PtTe in R$\bar{3}$m, no. 166
functional: optB86b-vdW
magnetic moment: 0.00 μB/atom

L12 HfRh$_3$
functional: r2SCAN
magnetic moment: 0.00 μB/atom

LiBeB$_4$N$_5$ in Cmcm, no. 63
functional: r²SCAN+rVV10
magnetic moment: 0.00 μB/atom

LiAgBr$_2$ in Pmn2$_1$, no. 31
functional: r2SCAN
magnetic moment: 0.00 μB/atom

TiBeC in P-6m2
functional: r2SCAN
magnetic moment: 0.00 μB/atom

W$_2$Mo$_3$Se$_2$S$_8$ in P3m1, no. 156
functional: r²SCAN+D4
magnetic moment: 0.00 μB/atom

Pd$_2$InAl in Fm$\bar{3}$m, no. 225
functional: PBEsol
magnetic moment: 0.00 μB/atom

K$_3$Au$_2$Tl$_3$ in P$\bar{6}$2m, no. 189
functional: r²SCAN+rVV10
magnetic moment: 0.00 μB/atom

CaBr$_2$ in P$\bar{3}$m1, no. 164
functional: r²SCAN+rVV10
magnetic moment: 0.00 μB/atom

Ag$_6$ZnGa in Fm$\bar{3}$m, no. 225
functional: PBEsol
magnetic moment: 0.00 μB/atom

Ac$_2$Cu in R$\bar{3}$m, no. 166
functional: r2SCAN
magnetic moment: 0.00 μB/atom

Zr$_2$Ga$_3$ in Fdd2, no. 43
functional: r2SCAN
magnetic moment: 0.00 μB/atom

L12 YPt$_3$ in Pm$\bar{3}$m, no. 221
functional: r2SCAN
magnetic moment: 0.00 μB/atom

LiPd$_4$InSi in P4/mmm, no. 123
functional: r2SCAN
magnetic moment: 0.00 μB/atom

La$_3$BN in Cmcm, no. 63
functional: PBEsol
magnetic moment: 0.00 μB/atom

MnFe$_2$P in Fm$\bar{3}$m, no. 225
functional: r2SCAN
magnetic moment: 0.00 μB/atom